Simulation summary

[DFT (r2SCAN)] ilmenite CdTiO₃, (011̄2) face: r2SCAN molecular adsorption energy of H₂ = -0.14 eV
[the study of a defect (r²SCAN, against HSE06's band edges)] HgGa₄Sb₄Te (R3m), Na interstitial: formation energy of the defect with the Fermi level at mid-gap, under growth conditions that favour it = 0.91 eV, energy to form the interstitial from its elemental reservoir at a mid-gap Fermi level = -0.82 eV